Compound, Symmetry, Functional, Modulus of elasticity in shear [GPa], Young's modulus [GPa], Poisson ratio (ν), Mass per unit volume [g/cc], K [GPa], Universal anisotropy factor A_U, measured
Ce3CuS7Si, "P6_3, no. 173", r2SCAN, 35.9, 91.3, 0.27, 4.61, 66.4, 0.07, "density 4.673 g/cm³ (hexagonal, X-ray density from lattice parameters)"
Bi6MgNb3O18, "P1, no. 1", r2SCAN, 49.4, 120, 0.22, 7.90, 69.7, 0.42, -
Ca3Ga3O12Sn2, "Ia-3d, no. 230", r2SCAN, 50.6, 134, 0.33, 5.05, 129, 0.08, -
Al4Mn5V, "P4/mmm, no. 123", r2SCAN, 63.7, 155, 0.22, 5.14, 91.0, 3.3, -
CaCuGe2Ir, "I-4m2, no. 119", r2SCAN, 37.2, 99.7, 0.34, 8.26, 104, 1.3, -
AuBaGa, "P2_13, no. 198", r2SCAN, 17.2, 46.4, 0.35, 7.93, 52.0, 0.30, -
Al2BaCu3, "Cmcm, no. 63", r2SCAN, 35.0, 89.9, 0.28, 5.64, 68.6, 0.38, -
O6Sn3W, "C2/c, no. 15", r²SCAN+rVV10, 19.3, 48.7, 0.26, 6.50, 31.8, 1.8, -